Calculations on the O–La pair (neutral atoms, isolated) (lowest state found, φ defined by V(r) = (Z_1Z_2e²/4πε_0r)φ(r)) with scalar-relativistic r2SCAN (remark: not checked against measurements) yield an interatomic screening function at 0.2 Å separation of 0.247, an interatomic screening function at 0.25 Å separation of 0.190, an interatomic screening function at 0.3 Å separation of 0.150, an interatomic screening function at 0.4 Å separation of 0.0992, an interatomic screening function at 0.45 Å separation of 0.0804 and an interatomic screening function at 0.5 Å separation of 0.0655.

With scalar-relativistic r2SCAN, we obtain for the Ti–Tl pair (neutral atoms, isolated) (lowest state found, φ defined by V(r) = (Z_1Z_2e²/4πε_0r)φ(r)) (remark: not checked against measurements; r2SCAN's free Ti atom has a configuration that isn't the lowest in CCSD(T); lacks spin-orbit coupling, which matters here) an interatomic screening function at 1.6 Å separation of 0.00105, an interatomic screening function at 1.8 Å separation of 0.000511, an interatomic screening function at 2 Å separation of 0.000190, an interatomic screening function at 2.2 Å separation of 9.19e-06 and an interatomic screening function at 2.4 Å separation of -8.41e-05.

With scalar-relativistic r2SCAN, we obtain for the B–Ca pair (neutral atoms, isolated) (lowest state found, φ defined by V(r) = (Z_1Z_2e²/4πε_0r)φ(r)) (remark: not checked against measurements) an interatomic screening function at 0.35 Å separation of 0.171, an interatomic screening function at 0.4 Å separation of 0.140, an interatomic screening function at 0.45 Å separation of 0.118, an interatomic screening function at 0.5 Å separation of 0.101, an interatomic screening function at 0.6 Å separation of 0.0754 and an interatomic screening function at 0.7 Å separation of 0.0545.

With scalar-relativistic r2SCAN, we obtain for the Mn–Cu pair (neutral atoms, isolated) (lowest state found, φ defined by V(r) = (Z_1Z_2e²/4πε_0r)φ(r)) (remark: not checked against measurements) an interatomic screening function at 1.2 Å separation of 0.00338, an interatomic screening function at 1.3 Å separation of 0.00231, an interatomic screening function at 1.4 Å separation of 0.00151, an interatomic screening function at 1.5 Å separation of 0.000934, an interatomic screening function at 1.6 Å separation of 0.000524 and an interatomic screening function at 1.8 Å separation of 1.78e-05.

Calculations on the Si–Br pair (neutral atoms, isolated) (lowest state found, φ defined by V(r) = (Z_1Z_2e²/4πε_0r)φ(r)) with scalar-relativistic r2SCAN (remark: not checked against measurements) yield an interatomic screening function at 0.2 Å separation of 0.263, an interatomic screening function at 0.25 Å separation of 0.205, an interatomic screening function at 0.3 Å separation of 0.159, an interatomic screening function at 0.35 Å separation of 0.126, an interatomic screening function at 0.4 Å separation of 0.103 and an interatomic screening function at 0.45 Å separation of 0.0852.

Calculations on the Kr–Bi pair (neutral atoms, isolated) (lowest state found, φ defined by V(r) = (Z_1Z_2e²/4πε_0r)φ(r)) with scalar-relativistic r2SCAN (remark: not checked against measurements) yield an interatomic screening function at 0.35 Å separation of 0.0829, an interatomic screening function at 0.4 Å separation of 0.0655, an interatomic screening function at 0.45 Å separation of 0.0519, an interatomic screening function at 0.5 Å separation of 0.0412, an interatomic screening function at 0.6 Å separation of 0.0271 and an interatomic screening function at 0.7 Å separation of 0.0187.

Calculations on the Kr–Mo pair (neutral atoms, isolated) (lowest state found, φ defined by V(r) = (Z_1Z_2e²/4πε_0r)φ(r)) with scalar-relativistic r2SCAN (remark: not checked against measurements) yield an interatomic screening function at 0.7 Å separation of 0.0237, an interatomic screening function at 0.8 Å separation of 0.0171, an interatomic screening function at 0.9 Å separation of 0.0124, an interatomic screening function at 1 Å separation of 0.00900, an interatomic screening function at 1.1 Å separation of 0.00654 and an interatomic screening function at 1.2 Å separation of 0.00475.

Calculations on the Be–Mo pair (neutral atoms, isolated) (lowest state found, φ defined by V(r) = (Z_1Z_2e²/4πε_0r)φ(r)) with scalar-relativistic r2SCAN (remark: not checked against measurements) yield an interatomic screening function at 1.4 Å separation of 0.00358, an interatomic screening function at 1.5 Å separation of 0.00259, an interatomic screening function at 1.6 Å separation of 0.00180, an interatomic screening function at 1.8 Å separation of 0.000632, an interatomic screening function at 2 Å separation of -0.000174 and an interatomic screening function at 2.2 Å separation of -0.000734.

With scalar-relativistic r2SCAN, we obtain for the Mn–As pair (neutral atoms, isolated) (lowest state found, φ defined by V(r) = (Z_1Z_2e²/4πε_0r)φ(r)) (remark: not checked against measurements) an interatomic screening function at 0.25 Å separation of 0.183, an interatomic screening function at 0.3 Å separation of 0.143, an interatomic screening function at 0.35 Å separation of 0.115, an interatomic screening function at 0.4 Å separation of 0.0894, an interatomic screening function at 0.45 Å separation of 0.0696 and an interatomic screening function at 0.5 Å separation of 0.0553.

Calculations on the Cr–Ge pair (neutral atoms, isolated) (lowest state found, φ defined by V(r) = (Z_1Z_2e²/4πε_0r)φ(r)) with scalar-relativistic r2SCAN (remark: not checked against measurements) yield an interatomic screening function at 1.2 Å separation of 0.00432, an interatomic screening function at 1.3 Å separation of 0.00290, an interatomic screening function at 1.4 Å separation of 0.00192, an interatomic screening function at 1.5 Å separation of 0.00124, an interatomic screening function at 1.6 Å separation of 0.000751 and an interatomic screening function at 1.8 Å separation of 0.000160.

Calculations on an isolated pair of neutral C and Na atoms (lowest electronic state found, the interaction energy over the bare nuclei's repulsion) with scalar-relativistic r2SCAN (remark: not checked against measurements) yield an interatomic screening function at 1.3 Å separation of 0.00882, an interatomic screening function at 1.4 Å separation of 0.00618, an interatomic screening function at 1.5 Å separation of 0.00334, an interatomic screening function at 1.6 Å separation of 0.000982, an interatomic screening function at 1.8 Å separation of -0.00232 and an interatomic screening function at 2 Å separation of -0.00418.

With scalar-relativistic r2SCAN, we obtain for the He–Te pair (neutral atoms, isolated) (lowest state found, φ defined by V(r) = (Z_1Z_2e²/4πε_0r)φ(r)) (remark: not checked against measurements) an interatomic screening function at 0.1 Å separation of 0.465, an interatomic screening function at 0.125 Å separation of 0.402, an interatomic screening function at 0.15 Å separation of 0.352, an interatomic screening function at 0.2 Å separation of 0.280, an interatomic screening function at 0.25 Å separation of 0.226 and an interatomic screening function at 0.3 Å separation of 0.181.

Calculations on the Sc–Kr pair (neutral atoms, isolated) (lowest state found, φ defined by V(r) = (Z_1Z_2e²/4πε_0r)φ(r)) with scalar-relativistic r2SCAN (remark: not checked against measurements) yield an interatomic screening function at 0.6 Å separation of 0.0421, an interatomic screening function at 0.7 Å separation of 0.0307, an interatomic screening function at 0.8 Å separation of 0.0228, an interatomic screening function at 0.9 Å separation of 0.0168, an interatomic screening function at 1 Å separation of 0.0123 and an interatomic screening function at 1.1 Å separation of 0.00922.

With scalar-relativistic r2SCAN, we obtain for an isolated pair of neutral As and Ba atoms (lowest electronic state found, the interaction energy over the bare nuclei's repulsion) (remark: not checked against measurements) an interatomic screening function at 2.2 Å separation of -5.38e-05 and an interatomic screening function at 2.4 Å separation of -0.000167.

With scalar-relativistic r2SCAN, we obtain for the Se–Sb pair (neutral atoms, isolated) (lowest state found, φ defined by V(r) = (Z_1Z_2e²/4πε_0r)φ(r)) (remark: not checked against measurements) an interatomic screening function at 2.2 Å separation of -0.000264.

Calculations on the Zn–Re pair (neutral atoms, isolated) (lowest state found, φ defined by V(r) = (Z_1Z_2e²/4πε_0r)φ(r)) with scalar-relativistic r2SCAN (remark: not checked against measurements) yield an interatomic screening function at 0.35 Å separation of 0.0851, an interatomic screening function at 0.4 Å separation of 0.0657, an interatomic screening function at 0.45 Å separation of 0.0518, an interatomic screening function at 0.5 Å separation of 0.0413, an interatomic screening function at 0.6 Å separation of 0.0263 and an interatomic screening function at 0.7 Å separation of 0.0167.

With scalar-relativistic r2SCAN, we obtain for the Cl–Re pair (neutral atoms, isolated) (lowest state found, φ defined by V(r) = (Z_1Z_2e²/4πε_0r)φ(r)) (remark: not checked against measurements) an interatomic screening function at 0.3 Å separation of 0.121, an interatomic screening function at 0.35 Å separation of 0.0947, an interatomic screening function at 0.4 Å separation of 0.0749, an interatomic screening function at 0.45 Å separation of 0.0593, an interatomic screening function at 0.5 Å separation of 0.0473 and an interatomic screening function at 0.6 Å separation of 0.0313.

With scalar-relativistic r2SCAN, we obtain for an isolated pair of neutral Ca and Ag atoms (lowest electronic state found, the interaction energy over the bare nuclei's repulsion) (remark: not checked against measurements) an interatomic screening function at 1.2 Å separation of 0.00473, an interatomic screening function at 1.3 Å separation of 0.00336, an interatomic screening function at 1.4 Å separation of 0.00237, an interatomic screening function at 1.5 Å separation of 0.00167, an interatomic screening function at 1.6 Å separation of 0.00114 and an interatomic screening function at 1.8 Å separation of 0.000493.

Calculations on the Cu–Ta pair (neutral atoms, isolated) (lowest state found, φ defined by V(r) = (Z_1Z_2e²/4πε_0r)φ(r)) with scalar-relativistic r2SCAN (remark: not checked against measurements) yield an interatomic screening function at 0.35 Å separation of 0.0863, an interatomic screening function at 0.4 Å separation of 0.0663, an interatomic screening function at 0.45 Å separation of 0.0520, an interatomic screening function at 0.5 Å separation of 0.0413, an interatomic screening function at 0.6 Å separation of 0.0265 and an interatomic screening function at 0.7 Å separation of 0.0167.

Calculations on an isolated neutral Sc–Sc atom pair (lowest state found, φ defined by V(r) = (Z_1Z_2e²/4πε_0r)φ(r)) with scalar-relativistic r2SCAN (remark: not checked against measurements) yield an interatomic screening function at 0.2 Å separation of 0.267, an interatomic screening function at 0.25 Å separation of 0.212, an interatomic screening function at 0.3 Å separation of 0.167, an interatomic screening function at 0.35 Å separation of 0.133, an interatomic screening function at 0.4 Å separation of 0.106 and an interatomic screening function at 0.45 Å separation of 0.0862.

Calculations on the Sc–Zr pair (neutral atoms, isolated) (lowest state found, φ defined by V(r) = (Z_1Z_2e²/4πε_0r)φ(r)) with scalar-relativistic r2SCAN (remark: not checked against measurements) yield an interatomic screening function at 0.25 Å separation of 0.184, an interatomic screening function at 0.3 Å separation of 0.146, an interatomic screening function at 0.35 Å separation of 0.117, an interatomic screening function at 0.4 Å separation of 0.0923, an interatomic screening function at 0.45 Å separation of 0.0740 and an interatomic screening function at 0.5 Å separation of 0.0606.

Calculations on an isolated pair of neutral Cl atoms (lowest electronic state found, the interaction energy over the bare nuclei's repulsion) with scalar-relativistic r2SCAN (remark: not checked against measurements) yield an interatomic screening function at 0.15 Å separation of 0.370, an interatomic screening function at 0.2 Å separation of 0.283, an interatomic screening function at 0.25 Å separation of 0.224, an interatomic screening function at 0.3 Å separation of 0.185, an interatomic screening function at 0.35 Å separation of 0.153 and an interatomic screening function at 0.4 Å separation of 0.124.

Calculations on the I–Bi pair (neutral atoms, isolated) (lowest state found, φ defined by V(r) = (Z_1Z_2e²/4πε_0r)φ(r)) with scalar-relativistic r2SCAN (remark: not checked against measurements) yield an interatomic screening function at 0.9 Å separation of 0.00877, an interatomic screening function at 1 Å separation of 0.00622 and an interatomic screening function at 1.1 Å separation of 0.00443.

With scalar-relativistic r2SCAN, we obtain for the Be–Rb pair (neutral atoms, isolated) (lowest state found, φ defined by V(r) = (Z_1Z_2e²/4πε_0r)φ(r)) (remark: not checked against measurements) an interatomic screening function at 0.1 Å separation of 0.481, an interatomic screening function at 0.125 Å separation of 0.416, an interatomic screening function at 0.15 Å separation of 0.361, an interatomic screening function at 0.2 Å separation of 0.277, an interatomic screening function at 0.25 Å separation of 0.221 and an interatomic screening function at 0.3 Å separation of 0.183.